{"compound": "substitutional Mo at the Co site of the coincident-site heterointerface between Si-terminated CoSi2(111) and a two-layer graphene stack", "system": "one solute per 1.10 nm² of interface, 3:7 surface-cell match, rotation angle 10.9°, graphene under 0.1% and 0.1% in-plane strain", "method": "r2SCAN+rVV10", "remark": "not checked against measurements; an idealized interface, with no sites tried inside the graphene; a lower, rearranged form isn't counted", "segregation energy from its most stable form, off the lattice sites beside an empty Co site, in bulk CoSi2 (negative if bound) (most stable site) [eV]": -0.68}
{"compound": "W substituting for Co at the Σ5 (310)[001] symmetric tilt grain boundary in fluorite CoSi2", "system": "substituting for Co 1.4 Å from the boundary plane, one solute atom per 0.89 nm²", "method": "DFT (r2SCAN)", "remark": "not checked against measurements; a lower, rearranged form isn't counted", "segregation energy from its most stable form, off the lattice sites beside an empty Co site, in bulk CoSi2 (negative if bound) [eV]": -1.30}